DFT results

IrCl3(a) + AlH2(a) → AlH2Cl(a) + IrCl2(a) on an Ir(111) surface | r²SCAN+rVV10//rev-vdW-DF2 (remark: the same calculation in rev-vdW-DF2 missed its lab check; a bond is so stretched that an adsorbate may be little more than its pieces; no saddle, as the path falls straight to the products) | energy of the proposed path's top above the separately adsorbed reactants: 0.34 eV
the reaction Zn(C2H5)* + MoO2I2* → Zn(C2H5)I* + MoO2I* on Mo(110) | rev-vdW-DF2 (remark: this method missed its lab check; close to its periodic image, so may depend on the cell's size; no saddle, and the path may rise further; a reactant or product has no intact minimum) | energy of the proposed path's top above the separately adsorbed reactants: 0.64 eV
reaction Ru(EtCp)2* + O* → Ru(cyclo[C(CHCH3)CHCHCHCH])(EtCp)* + OH* on Ru(0001) | r²SCAN+rVV10//rev-vdW-DF2 (remark: the same calculation in rev-vdW-DF2 missed its lab check; no saddle, and the path may rise further) | energy of the proposed path's top above the separately adsorbed reactants: 1.58 eV
elementary step Ti(NH)I* + H* → Ti(NH)* + HI* on N/Ti-terminated TiN(100) | rev-vdW-DF2 (remark: this method missed its lab check; no saddle, and the path may rise further; the top lies below the separated reactants or products) | energy of the proposed path's top above the separately adsorbed reactants: 2.28 eV